Computed values

Task: estimate the LDA result for layered hexagonal (held flat) AlN with Li on 4.17% of the cation sites and P on 4.17% of the cation sites (stress-free, one quasi-random Al44Li2P2N48 cell) (remark: not checked against measurements).
Answer: E − E_wz 180.3 meV per formula unit

Task: estimate the rev-vdW-DF2 result for interstitial O in the subsurface of Si-terminated PtSi(011) (axis order b < a < c, 1.3 nm⁻² of O, most stable site (depth ≤ 2.37 Å)) (remark: metastable, as a structure with a displaced host atom lies lower).
Answer: O vibrational frequency (lowest of three modes, frozen lattice) 260 cm-1, median of the three oxygen vibration frequencies in the rigid-lattice approximation 513 cm-1 and vibrational wavenumber of O in the frozen host (highest of its three modes) 664 cm-1

Task: estimate the r2SCAN with semicore states result for a Ga atom (bonded to 4 O at 1.84 to 1.87 Å) in amorphous 1:3:6 indium-gallium-zinc oxide (sample 7, generated by quenching, no defect introduced) (remark: such values missed their lab check; a learned potential made the glass).
Answer: ⁷¹Ga C_Q 17.2 MHz

Task: estimate the LAK on r2SCAN geometries result for the 4H polytype of SiC (P6₃mc) in which indium occupies 0.781% of the silicon sites (3.8×10²⁰ dopants per cm³) (periodic supercell, dopant charge state q = 0, h site next to 4 C, undoped r2SCAN cell parameters, site point group 3m, SOC not included) (remark: not checked against measurements; another form is close in energy, and other methods may prefer it; its carriers are neither clearly free nor bound; the valence band edge is ill-defined).
Answer: dopant-induced shift ΔE of the lowest-lying sublevel of the majority-spin valence-band edge -0.099 eV, spectral weight carried by the lowest level split from the top of the valence band, for majority spin 36 %, ΔE_VBM (doped − undoped, 2nd-lowest sublevel, maj. spin) 0.094 eV and majority-spin spectral weight of the second-lowest level of the split valence band edge 59 %

Q: What does PBEsol + Landauer transport give for Ta at the Σ9 symmetric tilt GB in fcc Rh with boundary plane (221) and tilt axis [1-10] (on Rh sites, solute coverage 4.62 atoms/nm²) (remark: the same calculation in r2SCAN missed its lab check on pure metals' clean boundaries; may not be converged)?
A: The added area-specific resistance vs. the undoped boundary is 0.231 fΩ m², the area-specific resistance is 0.638 fΩ m², the electron reflection coefficient R (mean) is 58.9 % and the area-normalized Landauer conductance is 0.9229 ×10¹⁵ S/m².

Task: estimate the TASK result for an Al vacancy near the heterointerface of Al0.5Ga0.5N grown pseudomorphically on GaN(0001) (1.0 Å into Al0.5Ga0.5N from interface 2, the N-polarity (000-1) surface of GaN adjoining Al0.5Ga0.5N, 4 N first neighbours) (remark: one site in one model; the defect moves or rebonds away from this site; not converged with the cell's size; a broken-symmetry spin state; the same calculation in HSE06 missed its lab check).
Answer: effective correlation energy U (negative for negative-U behavior), charge state +2 -0.76 eV

Task: estimate the r2SCAN molecular dynamics result for the recoil ejection of AlBr from the surface of Br-modified Al(111) (4.8 Br nm⁻² added to the bare surface) (outward-normal kick to the whole AlBr group incl. shared ligands, 7 Al-Al and 1 Br-Al bonds to the surface, Al 3.38 Å below the highest atom, 0.83 nm² cell, 0 K, single trajectory at 3.276 eV recoil).
Answer: pull-back force on AlBr at 23.26 fs 1.17 eV/Å, pull-back force on AlBr at 46.64 fs 1.06 eV/Å, pull-back force on AlBr at 73.91 fs 0.99 eV/Å, pull-back force on AlBr at 101.18 fs 1.00 eV/Å, pull-back force on AlBr at 140.14 fs 0.88 eV/Å and pull-back force on AlBr at 186.89 fs 0.53 eV/Å

Q: What does r2SCAN give for an O atom (neighbours Ga at 1.82 Å (which has 4 O), Ga at 1.89 Å (4 O), Ga at 2.23 Å (5 O); 3.09 Å from the defect) at an O vacancy holding one H (charge -1; as H on metal; the missing O was bonded to 1 In and 2 Zn; nearest metals Zn at 1.7 Å, Zn at 1.9 Å, In at 2.3 Å, Ga at 3.3 Å and Ga at 3.7 Å) in amorphous 1:2:1 indium-gallium-zinc oxide (remark: such values missed their lab check; a learned potential made the glass; metals trap two of the electrons, and in HSE06 such forms are almost never as stable as charge +1)?
A: The NQCC C_Q for ¹⁷O is 4.30 MHz and the EFG asymmetry parameter η is 0.69.

Task: estimate the harmonic transition-state theory on r2SCAN+rVV10//rev-vdW-DF2 result for the surface dissociation step SiHI* + * → SiH* + I* on Co/Si-terminated CoSi2(110) (remark: the same calculation in rev-vdW-DF2 missed its lab check on barriers).
Answer: log10 k_f(200 °C) in s⁻¹ 10.2, log10 k_f(300 °C) in s⁻¹ 10.6, log10 k_f(400 °C) in s⁻¹ 10.8 and common logarithm of the rate constant of the back reaction in s⁻¹ per site, at 300 °C and unit coverages 2.3

Task: estimate the LAK on r2SCAN geometries result for an In atom (bonded to 6 O; 3.04 Å from the defect) at interstitial H (charge +1; as a hydroxyl; nearest metals Ga at 2.4 Å, In at 2.6 Å, In at 2.7 Å, Zn at 2.8 Å and In at 3.0 Å) in amorphous 3:1:1 indium-gallium-zinc oxide (remark: such values missed their lab check, which had only other elements; a learned potential made the glass).
Answer: C_Q(¹¹⁵In) 173 MHz

Task: estimate the r2SCAN result for the Ag-S pair (Ag on Cu's site and S on Cu's site) in Cu (Fm-3m) (108-site supercell) (remark: this method missed its lab check on indium's pairs in Cu and Ag).
Answer: E_bind for the most energetically favourable geometry found (positive if bound) 0.045 eV

Q: What does PBEsol on HSE06 geometries give for the Si_C-Ti_Si associate in 4H-carborundum (4H polytype, charge -1, spin 1/2, on the quasi-cubic site of C and the quasi-cubic site of Si, about Cs symmetry, nucleus: Ti with 4 C at 1.98 to 2.36 Å and 3 Si at 2.35 to 2.64 Å, part of the defect and with the most spin)?
A: The local spin population from Voronoi analysis is 0.442 electrons.